LAK on r²SCAN geometries gives an O atom (bonded to 2 In and 1 Ga; 3.41 Å from the defect) at an O vacancy (charge +2; the missing O was bonded to 2 In and 1 Ga; nearest metals Ga at 2.0 Å, In at 2.4 Å, Zn at 2.8 Å, Ga at 2.8 Å and In at 2.8 Å) in reduced-density amorphous InGaZnO$_4$ (ρ = 4.75 g cm⁻³) (remark: such values missed their lab check; a learned potential made the glass; includes a lasting rearrangement of the glass; the sign means little, as η is near 1) a ¹⁷O quadrupolar coupling constant C_Q of -4.10 MHz.

LAK on r²SCAN geometries gives an O atom (bonded to 4 In; 2.75 Å from the defect) at interstitial H (charge -1; as H on metal; nearest metals In at 1.8 Å, In at 2.3 Å, In at 2.5 Å, In at 2.5 Å and In at 3.2 Å) in In$_2$O$_3$ with an amorphous structure (remark: such values missed their lab check; a learned potential made the glass; usually not the lowest form at this charge) a ¹⁷O quadrupolar coupling constant C_Q of 4.48 MHz.

r²SCAN gives an O atom (bonded to 3 In; 2.81 Å from the defect) at an O vacancy (charge 0; the missing O was bonded to 3 In; nearest metals In at 1.5 Å, In at 1.9 Å, In at 2.9 Å, In at 3.5 Å and In at 3.7 Å) in In-Ga-Zn oxide (amorphous, 4:1:1 metal atomic ratio) (remark: such values missed their lab check; a learned potential made the glass; the structure isn't a minimum in HSE06) a ¹⁷O quadrupolar coupling constant C_Q of 5.76 MHz and a quadrupolar asymmetry of 0.14.

HSE06 on r²SCAN geometries predicts that an O atom (bonded to 1 Ga and 2 Zn; 2.89 Å from the defect) at interstitial H (charge -1; as H on metal; nearest metals In at 1.9 Å, In at 1.9 Å, Ga at 2.8 Å, Ga at 2.9 Å and In at 3.2 Å) in In-Ga-Zn oxide (amorphous, 4:2:3 metal atomic ratio) (remark: such values missed their lab check; a learned potential made the glass; usually not the lowest form at this charge; the sign means little, as η is near 1) has a ¹⁷O quadrupolar coupling constant C_Q of -5.06 MHz.

r²SCAN predicts that an O atom (bonded to 1 In, 1 Ga and 1 Zn; 3.23 Å from the defect) at interstitial H (charge +1; as a hydroxyl; nearest metals Ga at 2.3 Å, Ga at 2.5 Å, Ga at 2.6 Å, In at 2.7 Å and In at 3.5 Å) in In-Ga-Zn oxide (amorphous, 2:2:1 metal atomic ratio) (remark: such values missed their lab check; a learned potential made the glass; includes a lasting rearrangement of the glass) has a ¹⁷O quadrupolar coupling constant C_Q of 6.27 MHz and a quadrupolar asymmetry of 0.34.

HSE06 on r²SCAN geometries gives an O atom (bonded to 1 Ga and 2 Zn at 1.85 to 1.97 Å) in amorphous gallium zinc oxide with an atomic Ga:Zn ratio of 1:1 (quenched sample no. 2, free of defects) (remark: such values missed their lab check; a learned potential made the glass) a ¹⁷O quadrupolar coupling constant C_Q of 5.95 MHz.

r²SCAN predicts that an O atom (bonded to 3 In and 1 Zn; to 2 In and 1 Zn without the defect; 2.65 Å from the defect) at an O vacancy (charge +2; the missing O was bonded to 2 In and 2 Zn; nearest metals In at 2.2 Å, Zn at 2.3 Å, Zn at 2.4 Å, In at 2.6 Å and Zn at 3.4 Å) in amorphous indium zinc oxide with an atomic In:Zn ratio of 1:2 (remark: such values missed their lab check; a learned potential made the glass; includes a lasting rearrangement of the glass) has a ¹⁷O quadrupolar coupling constant C_Q of -2.33 MHz and a quadrupolar asymmetry of 0.61.

LAK on r²SCAN geometries predicts that an O atom (bonded to 2 In and 1 Zn at 2.00 to 2.12 Å) in In-Ga-Zn oxide (amorphous, 2:1:1 metal atomic ratio) (quenched sample no. 5, free of defects) (remark: such values missed their lab check; a learned potential made the glass) has a ¹⁷O quadrupolar coupling constant C_Q of 5.71 MHz.

r²SCAN with semicore states gives an O atom (bonded to 1 In, 1 Ga and 2 Zn at 1.86 to 2.13 Å) in In-Ga-Zn oxide (amorphous, 1:1:2 metal atomic ratio) (quenched sample no. 4, free of defects) (remark: such values missed their lab check; a learned potential made the glass) a ¹⁷O quadrupolar coupling constant C_Q of 3.68 MHz.

r²SCAN gives an O atom (of a hydroxyl; neighbours Zn at 1.95 Å (which has 4 O), Zn at 2.03 Å (4 O), In at 2.18 Å (5 O); H at 0.969 Å; 0.97 Å from the defect) at interstitial H (charge -1; as a hydroxyl; nearest metals Zn at 2.3 Å, Zn at 2.5 Å, In at 2.5 Å, In at 2.8 Å and Ga at 3.0 Å) in In-Ga-Zn oxide (amorphous, 3:1:1 metal atomic ratio) (remark: such values missed their lab check; a learned potential made the glass; metals trap two of the electrons, and in HSE06 such forms are almost never as stable as charge +1; includes a lasting rearrangement of the glass) a ¹⁷O quadrupolar coupling constant C_Q of -6.22 MHz and a quadrupolar asymmetry of 0.17.

LAK on r²SCAN geometries predicts that an O atom (bonded to 2 Ga and 2 Zn; 2.90 Å from the defect) at an O vacancy holding one H (charge +1; as H on metal; the missing O was bonded to 2 Ga and 1 Zn; nearest metals Ga at 1.8 Å, Zn at 1.9 Å, Zn at 2.5 Å, Ga at 3.2 Å and Zn at 3.6 Å) in amorphous Ga-Zn oxide (Ga:Zn = 1:2) (remark: such values missed their lab check; a learned potential made the glass; includes a lasting rearrangement of the glass) has a ¹⁷O quadrupolar coupling constant C_Q of -2.75 MHz.

HSE06 on r²SCAN geometries predicts that an O atom (bonded to 4 Zn; to 1 In and 4 Zn without the defect; 2.95 Å from the defect) at interstitial H (charge -1; as a hydroxyl; nearest metals Zn at 2.3 Å, Zn at 2.4 Å, Zn at 2.4 Å, Zn at 2.5 Å and In at 2.8 Å) in amorphous indium zinc oxide with an atomic In:Zn ratio of 1:5 (remark: such values missed their lab check; a learned potential made the glass; it may ionize in a larger cell; metals trap two of the electrons, and in HSE06 such forms are almost never as stable as charge +1) has a ¹⁷O quadrupolar coupling constant C_Q of -1.19 MHz.

r²SCAN predicts that an O atom (bonded to 2 In and 1 Ga; 3.00 Å from the defect) at interstitial H (charge -1; as a hydroxyl; nearest metals Ga at 2.5 Å, Ga at 2.5 Å, Ga at 2.5 Å, In at 2.5 Å and Ga at 3.1 Å) in amorphous indium gallium oxide with an atomic In:Ga ratio of 1:1 (remark: such values missed their lab check; a learned potential made the glass; metals trap two of the electrons, and in HSE06 such forms are almost never as stable as charge +1; includes a lasting rearrangement of the glass) has a ¹⁷O quadrupolar coupling constant C_Q of 4.41 MHz and a quadrupolar asymmetry of 0.54.

HSE06 on r²SCAN geometries predicts that an O atom (bonded to 1 In, 1 Ga and 1 Zn; to 1 In, 1 Ga and 2 Zn without the defect; 1.74 Å from the defect) at an O vacancy (charge +2; the missing O was bonded to 1 In, 1 Ga and 1 Zn; nearest metals Ga at 1.9 Å, In at 2.1 Å, Zn at 2.3 Å, Zn at 3.2 Å and Zn at 3.3 Å) in In-Ga-Zn oxide (amorphous, 1:1:4 metal atomic ratio) (remark: such values missed their lab check; a learned potential made the glass; includes a lasting rearrangement of the glass) has a ¹⁷O quadrupolar coupling constant C_Q of 4.99 MHz.

HSE06 on r²SCAN geometries gives an O atom (bonded to 1 In and 2 Ga; 3.09 Å from the defect) at an O vacancy holding two H (charge +2; as one H on metal and a hydroxyl; the missing O was bonded to 1 In, 2 Ga and 1 Zn; nearest metals Zn at 1.8 Å, In at 2.0 Å, Ga at 2.4 Å, Ga at 2.8 Å and Ga at 3.2 Å) in In-Ga-Zn oxide (amorphous, 1:2:1 metal atomic ratio) (remark: such values missed their lab check; a learned potential made the glass; includes a lasting rearrangement of the glass) a ¹⁷O quadrupolar coupling constant C_Q of 5.90 MHz.

LAK on r²SCAN geometries predicts that an O atom (bonded to 4 Zn; 2.65 Å from the defect) at interstitial H (charge +1; as a hydroxyl; nearest metals Zn at 2.4 Å, Zn at 2.6 Å, Zn at 2.6 Å, Zn at 3.0 Å and Ga at 3.0 Å) in amorphous gallium zinc oxide with an atomic Ga:Zn ratio of 1:5 (remark: such values missed their lab check; a learned potential made the glass) has a ¹⁷O quadrupolar coupling constant C_Q of 2.84 MHz.

HSE06 on r²SCAN geometries predicts that an O atom (bonded to 2 Ga and 2 Zn; 3.08 Å from the defect) at an O vacancy (charge 0; the missing O was bonded to 1 In, 1 Ga and 1 Zn; nearest metals Ga at 1.7 Å, In at 1.8 Å, Zn at 2.5 Å, Zn at 3.3 Å and Zn at 3.5 Å) in amorphous In-Ga-Zn oxide (In:Ga:Zn = 1:3:6) (remark: such values missed their lab check; a learned potential made the glass) has a ¹⁷O quadrupolar coupling constant C_Q of -2.09 MHz.

r²SCAN gives an O atom (bonded to 2 In and 2 Zn; 2.67 Å from the defect) at an O vacancy holding two H (charge 0; as two H on metals; the missing O was bonded to 2 In and 1 Zn; nearest metals In at 2.1 Å, In at 2.1 Å, Zn at 2.2 Å, In at 3.2 Å and Zn at 3.2 Å) in amorphous In-Ga-Zn oxide (In:Ga:Zn = 5:1:3) (remark: such values missed their lab check; a learned potential made the glass) a ¹⁷O quadrupolar coupling constant C_Q of 3.24 MHz and a quadrupolar asymmetry of 0.63.

HSE06 on r²SCAN geometries predicts that an O atom (bonded to 3 In and 1 Ga; 3.43 Å from the defect) at interstitial H (charge +1; as a hydroxyl; nearest metals Zn at 2.4 Å, Ga at 2.5 Å, In at 2.6 Å, In at 2.9 Å and Ga at 3.0 Å) in In-Ga-Zn oxide (amorphous, 3:2:1 metal atomic ratio) (remark: such values missed their lab check; a learned potential made the glass) has a ¹⁷O quadrupolar coupling constant C_Q of -2.65 MHz.

HSE06 on r²SCAN geometries predicts that an O atom (bonded to 3 Ga and 1 Zn; 2.14 Å from the defect) at an O vacancy holding two H (charge 0; as two H on metals; the missing O was bonded to 3 Ga; nearest metals Ga at 1.6 Å, Ga at 2.0 Å, Ga at 2.1 Å, Ga at 3.5 Å and Ga at 3.5 Å) in amorphous gallium zinc oxide with an atomic Ga:Zn ratio of 5:1 (remark: such values missed their lab check; a learned potential made the glass) has a ¹⁷O quadrupolar coupling constant C_Q of 2.25 MHz.

r²SCAN gives an O atom (neighbours Zn at 1.89 Å (which has 5 O), Ga at 1.92 Å (4 O), Zn at 1.97 Å (4 O), In at 2.45 Å (6 O); 3.93 Å from the defect) at an O vacancy (charge +2; the missing O was bonded to 2 In, 1 Ga and 1 Zn; nearest metals In at 2.2 Å, Ga at 2.3 Å, In at 2.3 Å, Zn at 2.9 Å and Zn at 3.4 Å) in In-Ga-Zn oxide (amorphous, 2:1:3 metal atomic ratio) (remark: such values missed their lab check; a learned potential made the glass; includes a lasting rearrangement of the glass) a ¹⁷O quadrupolar coupling constant C_Q of -1.77 MHz and a quadrupolar asymmetry of 0.58.

r²SCAN predicts that an O atom (bonded to 2 In and 2 Zn; 3.24 Å from the defect) at an O vacancy (charge +2; the missing O was bonded to 3 In and 1 Ga; nearest metals Ga at 2.2 Å, In at 2.3 Å, In at 2.4 Å, In at 2.5 Å and Zn at 3.2 Å) in In-Ga-Zn oxide (amorphous, 3:1:2 metal atomic ratio) (remark: such values missed their lab check; a learned potential made the glass) has a ¹⁷O quadrupolar coupling constant C_Q of 2.19 MHz and a quadrupolar asymmetry of 0.82.

LAK on r²SCAN geometries predicts that an O atom (bonded to 1 Ga and 3 Zn; 2.75 Å from the defect) at an O vacancy holding one H (charge +1; as H on metal; the missing O was bonded to 1 In, 1 Ga and 1 Zn; nearest metals Ga at 1.8 Å, In at 2.0 Å, Zn at 2.8 Å, In at 3.4 Å and Zn at 3.7 Å) in In-Ga-Zn oxide (amorphous, 5:1:6 metal atomic ratio) (remark: such values missed their lab check; a learned potential made the glass) has a ¹⁷O quadrupolar coupling constant C_Q of 3.90 MHz.

HSE06 on r²SCAN geometries gives an O atom (bonded to 2 In, 1 Ga and 1 Zn; 3.87 Å from the defect) at an O vacancy holding one H (charge +1; as H on metal; the missing O was bonded to 3 In and 1 Ga; nearest metals Ga at 1.9 Å, In at 2.2 Å, In at 2.4 Å, In at 2.5 Å and Ga at 3.4 Å) in amorphous In-Ga-Zn oxide (In:Ga:Zn = 2:1:2) (remark: such values missed their lab check; a learned potential made the glass) a ¹⁷O quadrupolar coupling constant C_Q of 0.88 MHz.